Calculated properties

formula	space group	system	theory	remark	result
a-Ga₂O₃	-	O atom (bonded to 3 Ga; 3.24 Å from the defect) at an O vacancy holding one H (charge -1; as H on metal; the missing O was bonded to 3 Ga; nearest metals Ga at 1.9 Å, Ga at 1.9 Å, Ga at 2.0 Å, Ga at 2.6 Å and Ga at 3.2 Å)	r2SCAN	not checked against measurements; a learned potential made the glass; metals trap two of the electrons; without the cell's charged background, about 0.2 eV higher per unit of positive charge; with the core hole its sign may differ	initial-state O 1s binding-energy shift (relative to its element's mean in the defect-free film) -0.07 eV; initial-state O 1s binding-energy shift (relative to the same atom without the defect) 0.02 eV
MgZnO₂(Pmc21):Mo_Zn 6.25%, 1.3×10²¹ cm⁻³	-	ordered alloy, periodic array of neutral dopants, at the undoped r2SCAN lattice, site symmetry 1, no spin-orbit coupling	HSE06 on r2SCAN geometries	not checked against measurements; another form is close in energy, and other methods may prefer it; the conduction band edge is ill-defined	shift on doping of the lowest level into which the conduction band edge splits (majority spin) -0.804 eV; spectral weight of the lowest level into which the conduction band edge splits (majority spin) 35 %; shift on doping of the second-lowest level into which the conduction band edge splits (majority spin) 0.400 eV; spectral weight of the second-lowest level into which the conduction band edge splits (majority spin) 57 %
aluminum nitride	-	B substitutional on Al next to a Zr substitutional on Al, charge -1, Cs symmetry, atom: the defect's B, with 3 N as neighbours	r2SCAN	-	single-atom (Einstein) wavenumber (stiffest axis, with all other atoms held) 958 cm-1; single-atom (Einstein) wavenumber (middle axis, with all other atoms held) 796 cm-1; single-atom (Einstein) wavenumber (softest axis, with all other atoms held) 558 cm-1
ordered Hf₀.₅Zr₀.₅O₂	Pc	W substitutional on Hf next to a native O interstitial, polar orthorhombic phase, Hf and Zr in alternate (001) planes, charge -2, spin 1, about C1 symmetry, nucleus: Hf with 8 O at 2.07 to 2.35 Å, 3.5 Å from the atom with the most spin	PBEsol on HSE06 geometries	hardly checked against measurements for such a metal; the isotropic part lacks core polarization	isotropic ¹⁷⁷Hf hyperfine coupling a 11.9 MHz; axial ¹⁷⁷Hf hyperfine coupling b (A∥ = a + 2b) 0.59 MHz
Mo3Si	Pm-3n	free-standing 0.87 nm diameter [110] nanowire, 28 atoms per repeat, as Mo21Si7	RPBE on rescaled r2SCAN geometries	not checked against measurements	excess energy over the bulk crystal (0 K) 1.135 eV/atom; excess energy per nominal surface area (0 K) 2.66 J/m²
cubic Y2O3	Ia-3	Sc on Y's site, charge +1, spin 1/2, on the Y site with 6 O at a mean 2.28 Å, about C1 symmetry, nucleus: Sc with 6 O at 2.07 to 2.29 Å, part of the defect, 2.29 Å from the atom with the most spin	HSE06	not checked against measurements	quadrupole coupling eQVzz/h of ⁴⁵Sc -23.2 MHz; field-gradient asymmetry η 0.15
one silicon atom adsorbed on a 1T-phase PtS₂ monolayer	-	-	transition-state theory on r2SCAN+rVV10	this method missed its lab check on barriers; the program warned about an electronic state	rate per path of hopping in the easiest direction (25 °C) 5.3e+08 s⁻¹; rate per path of hopping in the easiest direction (100 °C) 3.2e+09 s⁻¹; rate per path of hopping in the easiest direction (250 °C) 2.6e+10 s⁻¹; rate per path of hopping in the easiest direction (400 °C) 8e+10 s⁻¹
hydroxylated α-cristobalite SiO₂(101) (single silanols, 4.9 OH/nm²)	-	band of the O-H stretch of weakly hydrogen-bonded OH bonded to Si (the lower in wavenumber of 2 such; one mode per cell) at the reacting site before the step O-SiMe3* + AlMe2(OiPr) → O-AlMe(OiPr)* + SiMe4 (earlier: SiMe3(NMe2) binds at O-H and loses NMe2 as HNMe2), 1.6 nm² per periodic cell	PBEsol	-	mean length of the stretching bonds 0.985 Å
an SnS-type monolayer of Sn2SSe (Sn and S above, Sn and Se below)	-	uniform polarization reversal at fixed lattice	r2SCAN	not checked against measurements	switching barrier 193.12 meV per 4-atom cell
baddeleyite-type hafnia	-	F substitutional on O next to a Si substitutional on Hf, charge 0, spin 1/2, on the O site with 3 Hf at a mean 2.08 Å, about C1 symmetry, nucleus: Si with 3 O at 1.68 to 1.72 Å, part of the defect and with the most spin	HSE06	the isotropic part lacks core polarization	isotropic ²⁹Si hyperfine coupling a -1899 MHz; axial ²⁹Si hyperfine coupling b (A∥ = a + 2b) -57.2 MHz
clean (111) surface of palladium	-	O atom (in C5O5W; bonded to C; O-C 1.16 Å; one of 4 alike) of reacted W(CO)6 (split into C5O5W (on Pd) and CO (on Pd)), coverage = 0.95/nm2	r2SCAN+rVV10	other products may be lower	height above the adsorbate-free surface's top heavy atom 3.0 Å
MgAl2O4 spinel	Fd-3m	Bi on Mg's site	G0W0@r2SCAN + r2SCAN relaxation energies	spin-orbit coupling matters here, and is left out; an unsure finite-size correction; the carriers may be the host's own; a charge may not be stable; the host's gap may be too narrow; not converged with the cell's size; not checked against measurements	transition level above valence band (+3/+2) 1.18 eV
amorphous In-Ga-Zn-O (In:Ga:Zn = 1:4:1)	-	O atom (bonded to 3 Ga at 1.81 to 1.94 Å), pristine structure from quench run 4	HSE06 on r2SCAN geometries	such values missed their lab check; a learned potential made the glass	quadrupole coupling C_Q of ¹⁷O 6.76 MHz
gaseous Cr(CO)5(CNMe)	-	name: pentacarbonyl(methyl isocyanide)chromium	ωB97M-V//ωB97X-D3(BJ)	-	Cr 3d share of the orbital emptied by vertical ionization 68 %; O 2p share of the orbital emptied by vertical ionization 15 %; C 2p share of the orbital emptied by vertical ionization 11 %; N 2p share of the orbital emptied by vertical ionization 4 %; root-mean-square radius of the orbital emptied by vertical ionization 1.8 Å
thermal ALD of Ni2Al3 on Al-terminated Ni2Al3(10-11) from Ni(dmap)2, then AlCl3, then H2	-	doses: 10 Pa for 2 s then 100 Pa for 10 s then 100 Pa for 10 s, with 5 s purges, dmap: 1-dimethylamino-2-propoxide	a mean-field microkinetic model on rev-vdW-DF2 (worse than guessing on published processes)	this model missed its lab check; growth from the precursor alone may be false; the precursor already loosens a ligand as it lands; the model has no sink for the precursor's carbon, so any that stays limits growth; saturation is unsure, as dense layers rebuild the surface; self-limited growth, off the film's composition; not yet steady; growth that counts as self-limited may still rise with the dose	net Al growth per cycle (300 °C) 0.00 atoms/nm²; net Ni growth per cycle (300 °C) 16 atoms/nm²
zinc-blende GaP	F-43m	vacancy of Ga, net spin 1 μB at charge -2 and 0 μB at charge -3	HISS	such values missed their lab check	emission width at 0 K (electron capture at charge -2) 0.20 eV; emission width at 0 K (hole capture at charge -3) 0.16 eV
Si(100)-(2×1), with one NH2 and one H on each dimer, and every NH2 on the same side of the row	-	Si atom (bonded to 2 H and 2 I, and to N of the surface) of intact adsorbed SiH2I2, coverage 0.85 per nm²	r2SCAN on r2SCAN+rVV10 geometries	at best metastable, as a reacted form is lower	Bader charge of Si (ground state) 2.39 e; Bader charge of Si (with the core hole, counting its charge) 1.29 e; adsorbate's gain of Bader electrons with the core hole (which overstates the charge transfer) 0.33
interstitial H in the Si₄O₅N₂/Si(001) interface region	-	1.3 Å into Si, measured from interface 1, 1 N bonds (q = +1), 1 Si bonds (q = -1)	r2SCAN	one site in one model; shallow levels aren't counted; its depth differs with its charge	stable charge with the Fermi level at the VBM of Si 1 e; stable charge with the Fermi level at the CBM of Si -1 e
sublimation Ga2(C6H14NO)2(Me)4(s) → Ga2(C6H14NO)2(Me)4(g) (C6H14NO has SMILES CC(C)N([O-])C(C)C)	-	hypothetical molecular crystal isostructural with the Al analogue, space group P1̄, 1 f.u. per primitive cell	rev-vdW-DF2	this method missed its lab check on differences between like compounds	change in zero-point energy on sublimation -1.9 kJ/mol
bare θ-TaN(0001), ending in Ta	-	surface Ta atom (bonded to 3 N, and to 2 O and C of the adsorbate; 0.1 Å above the adsorbate-free surface's top heavy atom) beside reacted HCOOH (split into CH2O (on Ta) and O (on Ta)), coverage = 1.12/nm2	RPBE ΔSCF on r2SCAN+rVV10 geometries	its lab check passed, but had no case like this; the surface is metastable, as it has a lower form; other products may be lower	core-level Ta 4f7/2 binding-energy shift (relative to the substrate's own line) -0.14 eV
aq. reaction producing GeH₃Br + SiH₂Br(GeH₃) from Br₂ + SiH₂(GeH₃)₂	-	undissociated species, c = 1 mol/L, pure H2O as implicit solvent only	r2SCAN-D4/SMD//B3LYP-D4	checked against only a few measurements	Gibbs energy of reaction at 25 °C -250.3 kJ/mol
AlH(N(CH3)2)2 adsorbed on Al-terminated D023-ZrAl3(110)	-	-	rev-vdW-DF2	this method missed its lab check on binding energies	harmonic free energy of adsorption at 10 Pa (200 °C) -1.48 eV; harmonic free energy of adsorption at 10 Pa (300 °C) -1.17 eV; harmonic free energy of adsorption at 10 Pa (400 °C) -0.85 eV
the gas-phase dissociative electron attachment e⁻ + AsMe2(OiPr) → AsMe(OiPr)⁻ + CH3	-	-	PBE0-D3(BJ)//ωB97X-D3(BJ)	not checked against measurements	thermochemical threshold energy at 0 K 1.94 eV
oxidation reaction between H₂O₂(aq) and the germanium-silicon bond of Ge(OSiH₃)₂(SiH₃)-SiH₃ (cluster representation of SiGe with its native oxide on top)	-	3 additional explicit water molecules, 1 M etchant, stepwise oxidation	PBE0-D3(BJ)/SMD//B3LYP-D4	this method missed its lab check; in ωB97M-V/SMD it lies below a neighboring minimum, so is no barrier from that side	Gibbs energy of the first transition state relative to the separated reactants (Si-O forms and 2 H transfers, 25 °C) 66.8 kJ/mol